DFT results

## CaAgGe2 (space group P21/m), (010) surface, 4.2 Å film
PET-OMat-S (machine-learned potential) results
surface energy σ: 0.7 J/m^2

## Li8Pb3 (space group C2/m), (110) surface, 12.1 Å film
SevenNet-0 (machine-learned potential) results
surface energy σ: 0.6 J/m^2

## RuPtO4 (space group P21/c), (010) surface, 4.5 Å film
r2SCAN+SOC results
remark: doubtful: it includes the strain energy of another functional's geometry
surface energy σ: 1.7 J/m^2

## MgSrH4 (0 1 0) surface (space group Cmc2_1), film 6.6 angstroms in thickness
r2SCAN+rVV10 results
remark: doubtful: it includes the strain energy of another functional's geometry
surface energy σ: 0.4 J/m^2

## Y3C2 (space group R-3m), (11-20) surface, 9.0 Å film
AM05 results
remark: doubtful: it includes the strain energy of another functional's geometry
surface energy σ: 1.6 J/m^2

## AlAg (1 0 0) surface (space group P4/mmm), film 7.1 angstroms in thickness
r2SCAN+SOC results
remark: doubtful: it includes the strain energy of another functional's geometry
surface energy σ: 1.0 J/m^2

## Sc2HfPd3Ge3 (space group Amm2), (010) surface, 5.8 Å film
vdW-DF3-opt2 results
remark: doubtful: it includes the strain energy of another functional's geometry
surface energy σ: 1.9 J/m^2

## Au3Sn2Bi2 (space group C2/m), (110) surface, 4.0 Å film
PBEsol results
surface energy σ: 0.5 J/m^2

## MgYPd4Sn2 (space group R-3m), (11-20) surface, 9.2 Å film
r2SCAN+D3(BJ)-ATM results
remark: doubtful: it includes the strain energy of another functional's geometry
surface energy σ: 1.2 J/m^2

## GaAl2N3 (space group P31m), (10-10) surface, 14.1 Å film
HSE06 results
remark: doubtful: it includes the strain energy of another functional's geometry
surface energy σ: 2.2 J/m^2

## Ga2BAs3 (1 0 0) surface (space group I-4m2), film 9.4 angstroms in thickness
MACE-MPA-0 (machine-learned potential) results
surface energy σ: 0.5 J/m^2

## AlGa2Ca4 (10-11) surface (space group R-3m), film 8.7 angstroms in thickness
PBEsol results
surface energy σ: 0.9 J/m^2

## CuMgP (11-20) surface (space group P6_3mc), film 9.9 angstroms in thickness
r2SCAN+rVV10 results
remark: doubtful: the cells may differ in a second way, such as a distortion that only some of them made, so their differences needn't come from the stated change
surface energy σ: 1.0 J/m^2

## Hf2TiMoN2 (space group Amm2), (010) surface, 14.9 Å film
PBEsol results
surface energy σ: 2.6 J/m^2

## PdRb2H2 (0 0 1) surface (space group I4/mmm), film 6.3 angstroms in thickness
HSE06 results
surface energy σ: 0.1 J/m^2

## PdGdSb2 (1 0 0) surface (space group P4/nmm), film 8.8 angstroms in thickness
HSE06 results
remark: doubtful: it includes the strain energy of another functional's geometry
surface energy σ: 0.9 J/m^2

## Ni4Pt3Co2 (0 0 1) surface (space group C2/m), film 11.1 angstroms in thickness
r2SCAN+rVV10 results
remark: doubtful: it includes the strain energy of another functional's geometry
surface energy σ: 2.7 J/m^2

## Rh5Cr (10-10) surface (space group P-62m), film 16.0 angstroms in thickness
vdW-DF3-opt2 results
remark: doubtful: it includes the strain energy of another functional's geometry
surface energy σ: 3.1 J/m^2

## YB2C (0 1 0) surface (space group Pbam), film 3.4 angstroms in thickness
optB86b-vdW results
remark: doubtful: it includes the strain energy of another functional's geometry
surface energy σ: 2.7 J/m^2

## Mg2SiO4 (space group Fddd), (010) surface, 7.0 Å film
HSE06 results
surface energy σ: 0.9 J/m^2

## Ga3Cu3Pd (0001) surface (space group P6_3/m), film 8.3 angstroms in thickness
PBEsol results
surface energy σ: 1.1 J/m^2

## Ge2Bi2Se5 (space group Cm), (010) surface, 11.5 Å film
PBEsol results
surface energy σ: 0.2 J/m^2

## NaAlF4 (space group Cmcm), (110) surface, 10.6 Å film
vdW-DF2 results
remark: doubtful: it includes the strain energy of another functional's geometry
surface energy σ: 0.6 J/m^2

## CoAgF4 (0 1 0) surface (space group Cmmm), film 3.6 angstroms in thickness
HSE06 results
remark: not the ground state
surface energy σ: 0.1 J/m^2

## Al3GaN2P2 (0 1 0) surface (space group Cm), film 8.6 angstroms in thickness
MS-PBEl results
remark: doubtful: it includes the strain energy of another functional's geometry
surface energy σ: 0.2 J/m^2

## CuLaCaTe3 (0 1 0) surface (space group P2_1/m), film 8.6 angstroms in thickness
r2SCAN+rVV10 results
surface energy σ: 0.7 J/m^2

## AgRhSr4 (0 0 1) surface (space group C2/c), film 11.5 angstroms in thickness
optB88-vdW results
remark: doubtful: it includes the strain energy of another functional's geometry
surface energy σ: 0.8 J/m^2

## NiMoNb2 (1 1 0) surface (space group P4/mmm), film 6.8 angstroms in thickness
HSE06 results
remark: doubtful: it includes the strain energy of another functional's geometry
surface energy σ: 2.5 J/m^2

## anti-rutile dititanium nitride (1 0 1) surface, film 10.2 angstroms in thickness
SevenNet-l3i5 (machine-learned potential) results
surface energy σ: 1.7 J/m^2

## MoCo2Si3 (11-20) surface (space group R3m), film 9.5 angstroms in thickness
r2SCAN results
remark: doubtful: it includes the strain energy of another functional's geometry
surface energy σ: 2.3 J/m^2

## SnAg5Se6 (0 1 0) surface (space group C2/m), film 11.6 angstroms in thickness
HSE06 results
remark: doubtful: it includes the strain energy of another functional's geometry
surface energy σ: 0.4 J/m^2

## Al5Rh6Ti (0 1 0) surface (space group Cmmm), film 19.0 angstroms in thickness
r2SCAN results
surface energy σ: 1.8 J/m^2